Simulation summary

When an O atom (bonded to 1 In and 2 Zn; 1.88 Å from the defect) at interstitial H (charge -1; as a hydroxyl; nearest metals Zn at 2.3 Å, In at 2.5 Å, In at 2.6 Å, In at 3.0 Å and Ga at 3.5 Å) in low-density amorphous InGaZnO₄ (5.53 g/cm³) is calculated with LAK on r2SCAN geometries (remark: such values missed their lab check; a learned potential made the glass; metals trap two of the electrons, and in HSE06 such forms are almost never as stable as charge +1; includes a lasting rearrangement of the glass), the C_Q(¹⁷O) is 3.23 MHz.